Computed values

| Formula | System | Functional | Remark | Lowest-formation-energy charge state with the Fermi level at the valence band edge of amorphous InGa3Zn2O8 [e] | Defect charge state with the Fermi level at the conduction band edge of amorphous InGa3Zn2O8 [e] |
|---|---|---|---|---|---|
| interstitial O atom in the vicinity of the a-Al2O3/a-InGa3Zn2O8 interface | 0.9 Å into the amorphous InGa3Zn2O8 from interface 2, bonded to 1 Al + 1 Ga + 1 O at charge +2, bonded to 1 Ga + 1 In + 1 Zn at charge -2 | HISS | one site in one model; shallow levels aren't counted; includes a wider rearrangement of the stack; the defect moves or rebonds away from this site; its depth differs with its charge | 2 | -2 |
| N_O-H complex near the a-HfO2/a-InGa3Zn2O8 interface | 6.4 Å deep in a-InGa3Zn2O8, measured from interface 1 | HISS | one site in one model; shallow levels aren't counted; the passivant doesn't stay bonded at the defect; includes a wider rearrangement of the stack; its depth differs with its charge | 2 | 0.00 |